[HSE06 ΔSCF on r2SCAN+rVV10 geometries] amorphous InGaZnO4 surface with OH at an areal density of 6.9 nm⁻², F atom (bonded to Ga and Zn of the surface) of reacted F2 (split into F (on Ga and Zn) and F (on Ga)), surface coverage 0.86 nm⁻² (remark: its lab check passed, but had no case like this; one small patch, and a learned potential made the glass; the surface is metastable, as it has a lower form; other products may be lower): core-level F 1s binding energy (from the vacuum level of the adsorbate-free surface, calibrated to one measured line) = 688.57 eV
[ωB97X-D3(BJ)] gaseous W(CO)4(SMe2)⁻, doublet, anion of: tetracarbonyl(dimethyl sulfide)tungsten: shortest W-C distance (center to ligand) = 1.932 Å, longest W-C distance (center to ligand) = 2.027 Å, W-S distance = 2.507 Å, smallest C-W-C angle = 90 degrees, largest C-W-C angle = 162 degrees, smallest C-W-S angle = 89 degrees
[r2SCAN+rVV10] a-Al2O3 slab with 7.2 surface OH per nm², reaction MoCl5 → MoCl4* + Cl* at a full inhibitor layer of butyl(dimethylamino)dimethylsilane (bound by SiMe2(nBu)(NMe2) + H* → SiC6H15* + C2H7N; 2.7 per nm²), less one molecule per cell,, lateral cell area: 1.11 nm² (remark: an unconfirmed saddle; one patch of a glass that a learned potential made; the reference layer relaxed to a lower form; the slab has a lower form): Bader charge of the reacting Al atom at the transition state = 2.59 e, Bader charge of the reacting O atom at the transition state = -1.36 e, Bader charge of the reacting Mo atom at the transition state = 2.10 e, Bader charge of the reacting Cl atom at the transition state = -0.69 e
[PBE0-D3(BJ)//ωB97X-D3(BJ)] gas-phase dissociation NsBu2 → CH3CH2CH(CH3)N + CH3CHCH2CH3, parent molecule: di-sec-butylaminyl radical (remark: not checked against measurements): bond dissociation energy at 0 K = 3.05 eV
[HISS] F on O's site in amorphous In-Ga-Zn oxide (In:Ga:Zn = 2:3:1), at an O site originally bonded to Ga at 1.84 Å, Ga at 1.87 Å, In at 2.07 Å (remark: a learned potential made the glass; not checked against measurements; one site in one model; includes a lasting rearrangement of the glass): transition level below conduction band (+1/-1) = -0.40 eV
[LC-ωPBE-D3(BJ)/SMD//B3LYP-D4] the aqueous reaction HBr + InCl2(PH2)(H2O) → PH3 + InBrCl2(H2O), undissociated molecules at 1 mol/L in pure water, no explicit solvent (remark: checked against only a few measurements): Gibbs energy of reaction at 25 °C = -64.9 kJ/mol
[DFT-r2SCAN] amorphous In-Ga-Zn oxide (In:Ga:Zn = 1:2:1), Ga atom (bonded to 4 O; 3.29 Å from the defect) at interstitial H (charge -1; as H on metal; nearest metals Zn at 1.7 Å, Ga at 1.9 Å, Ga at 2.5 Å, Ga at 2.8 Å and Zn at 3.1 Å) (remark: not checked against measurements; a learned potential made the glass; usually not the lowest form at this charge; includes a lasting rearrangement of the glass; without the cell's charged background, about 0.2 eV higher per unit of positive charge; with the core hole its sign may differ): initial-state Ga 1s binding-energy shift (relative to its element's mean in the defect-free film) = -0.09 eV, initial-state Ga 1s binding-energy shift (relative to the same atom without the defect) = 0.04 eV
[r2SCAN+rVV10] hydroxylated (-111) face of monoclinic-phase HfO2 with singly coordinated OH at 2.3 nm⁻² and bridging OH at 2.3 nm⁻², band of the bend of OH bonded to two Hf (the 4th highest in wavenumber of 4 such; one mode per cell) at the reacting site after the step O-H* + Hf(OMe)4 → O-Hf(OMe)3* + MeOH, lateral cell size 1.3 nm² (remark: the product may have lower forms): share of the named motion in the band = 77 %
[ωB97M-V/SMD//B3LYP-D4 with no outer waters] monoanion [Cu(SO3)(H2O)]⁻ in water solution, linear, singlet, ligand bound by 1 S; ligand, in any protonation state: sulfite: Wiberg bond order from Cu to the ligand's S = 0.47, Wiberg bond order from Cu to water = 0.15
[HSE06-D3(BJ)//r2SCAN+rVV10] a-SiO2 slab with 4.1 surface OH per nm², reaction O-H* + LaCp3 → O-La(C5H5)2* + CpH (LaCp3 = tris(cyclopentadienyl)lanthanum), lateral cell area: 1.45 nm² (remark: not checked against measurements; one patch of a glass that a learned potential made; the slab has a lower form): reaction energy (from the separated reactants to the adsorbed products) = -1.65 eV, reaction energy (from the separated reactants to the separated products) = -1.02 eV, desorption energy of the gaseous product = 0.63 eV
[rev-vdW-DF2] CCHCH2O adsorbed on Co(0001): net Bader charge on the adsorbate = -1.08 e, work function change on adsorption (one adsorbate per 0.85 nm²) = -0.73 eV, highest harmonic wavenumber of the adsorbate = 3042 cm-1
[r2SCAN-D4//ωB97X-D3(BJ)] oxidative addition reaction CoCl2 + HCl → CoHCl3 in the gas phase (remark: the same calculation in ωB97M-V missed its lab check on transition metals' reaction enthalpies; spin-contaminated; a species has a lower, rearranged form): reaction enthalpy at 298 K = 95.7 kJ/mol
[HSE06 on r2SCAN geometries] amorphous indium gallium zinc oxide with an atomic ratio of In:Ga:Zn = 5:1:3, Ga atom (bonded to 4 O; 3.49 Å from the defect) at an O vacancy (charge +2; the missing O was bonded to 1 Ga and 2 Zn; nearest metals Zn at 2.4 Å, Zn at 2.5 Å, Ga at 2.7 Å, In at 2.9 Å and Ga at 3.4 Å) (remark: such values missed their lab check; a learned potential made the glass): quadrupole coupling C_Q of ⁷¹Ga = 25.6 MHz
[RPBE ΔSCF on r2SCAN+rVV10 geometries] bare RuAl (110) substrate, Br atom (bonded to 2 Ru and Al of the surface; one of 2 alike) of reacted SiBr4 (split into BrSi (on Ru), 2 × Br (on Al and Ru) and Br (on Ru)), surface coverage 1.00 nm⁻² (remark: not checked against measurements; other products may be lower): core-level Br 3d5/2 binding-energy shift (relative to Br bonded to Si in gaseous SiBr4, after adding the adsorbate-free surface's work function) = -2.73 eV
[DFT-r2SCAN] amorphous Ga-Zn-O with Ga:Zn = 1:1, Zn atom (bonded to 4 O; 3.74 Å from the defect) at interstitial H (charge -1; as H on metal; nearest metals Ga at 1.6 Å, Zn at 2.4 Å, Ga at 3.0 Å, Ga at 3.2 Å and Zn at 3.3 Å) (remark: not checked against measurements; a learned potential made the glass; usually not the lowest form at this charge; without the cell's charged background, about 0.2 eV higher per unit of positive charge; with the core hole its sign may differ): initial-state Zn 1s binding-energy shift (relative to its element's mean in the defect-free film) = 0.14 eV, initial-state Zn 1s binding-energy shift (relative to the same atom without the defect) = 0.00 eV
[B2GP-PLYP-D3(BJ)//ωB97X-D3(BJ)] gas-phase dissociative electron attachment e⁻ + Mo(NtBu)2(NMe2)2 → Mo(NtBu)(NMe2)2⁻ + NtBu (remark: not checked against measurements): thermochemical threshold energy at 0 K = 4.89 eV